Q: What does r2SCAN + T-matrix and Boltzmann transport give for the Cu_C defect in 4H-SiC (space group P63mc) (4H phase, Cu displaced from the quasi-cubic C site on relaxation, +3 charge state, 1×10²⁰ defects per cm³, without phonon-electron scattering) (remark: this method missed its lab check on dopants that give free carriers; the defect's scattering is probably a little low)?
A: The mean phonon-defect scattering rate from the force-constant change alone (2 THz) is 0.48 ns⁻¹, the mean phonon-defect scattering rate from the force-constant change alone (3 THz) is 3.0 ns⁻¹, the mean phonon-defect scattering rate from the force-constant change alone (4 THz) is 18 ns⁻¹, the mean phonon-defect scattering rate from the force-constant change alone (6 THz) is 240 ns⁻¹, the mean phonon-defect scattering rate from the force-constant change alone (8 THz) is 130 ns⁻¹ and the mean phonon-defect scattering rate from the force-constant change alone (12 THz) is 180 ns⁻¹.